With GGA-PBEsol, we obtain for Ti at the Σ5 symmetric tilt grain boundary on the (310) plane with [001] tilt axis in fcc Cu (1 solute atom per 0.81 nm²) (remark: the same calculation in r2SCAN missed its lab check) a segregation energy at the most stable site, relative to a substitutional site in bulk Cu (negative = favorable segregation) of -0.80 eV.